We ran ωB97M-V//r²SCAN+rVV10 on the reaction O-H* + Ru(EtCp)(dmpd) → O-Ru(EtCp)* + Hdmpd (Ru(EtCp)(dmpd) = (2,4-dimethylpentadienyl)(ethylcyclopentadienyl)ruthenium) at a full inhibitor layer of bis(dimethylamino)dimethylsilane (bound by SiMe2(NMe2)2 + H* → SiC4H12N* + C2H7N; 0.7 per nm²) on SiOCH model surface of methylated a-SiO2 (2.8 Si-CH3/nm², 1.4 OH/nm²) (in-plane cell area 1.45 nm²) (remark: not checked against measurements; one patch of a glass that a learned potential made; the slab may have a lower form; the top may be a constrained point on the way into the layer) and found that its transition-state energy (relative to the separated reactants) is 1.12 eV and its shift of the transition-state energy by the inhibitor (inhibited less uninhibited surface, each at its best site) is 0.69 eV.
We ran r²SCAN+rVV10 on HfCp2Cl2 adsorbed on TiN(111), with a full layer of O in the places of the next N (non-dissociative adsorption, θ = 1.08 nm⁻²) (remark: an idealized termination; a bond of the surface opens) and found that its net Bader charge on the adsorbate is 0.15 e and its work function change on adsorption is -1.88 eV.
We ran r²SCAN + a Boltzmann-Landauer line model on a polycrystalline C11b MoSi2 interconnect line with no liner (trench depth = 2 × width, 295 K, diffuse wall scattering, grains as long as the line is wide) (remark: not checked against measurements; some of the line model's inputs missed their lab checks; the comparison may favor copper; the grain boundaries' resistance may depend on the cell; the grain boundaries' resistance may not be converged) and found that its ratio of its resistance to that of a Cu line with a 2 nm liner (10 nm wide trench) is 17.0, its ratio of its resistance to that of a Cu line with a 2 nm liner (20 nm wide trench) is 25.7 and its ratio of its resistance to that of a Cu line with a 2 nm liner (50 nm wide trench) is 25.4.
When the gas-phase reaction SiH3(CH2tBu) → SiH3 + CH2tBu is calculated with ωB97M-V//PBE0-D3(BJ), the bond dissociation enthalpy at 298 K is 362.2 kJ/mol, the Gibbs energy of reaction at 298 K and 1 bar is 308 kJ/mol, the Gibbs energy of reaction at 500 K and 1 bar is 271 kJ/mol and the Gibbs energy of reaction at 700 K and 1 bar is 233 kJ/mol.